Computed values

At the GGA-PBEsol level, P at the Σ3 (111)[1-10] symmetric tilt grain boundary in bcc W (one solute atom per 0.70 nm²) (remark: the same calculation in r2SCAN missed its lab check) shows a segregation energy from a substitutional site in bulk W (negative if bound) (most stable site) of -2.50 eV.